Simulation summary

| formula | case | functional | near-Fermi-level density of states (DOS, window half-width ≈ 0.2 eV) [states/eV per atom] | strain energy per atom [meV/atom] | average in-plane stress (tensile positive) [GPa] |
|---|---|---|---|---|---|
| niobium gallium carbide MAX phase | under biaxial strain of +2.4% in the (11-20) plane | OFR2 | 0.459 | 16.44 | 7.976 |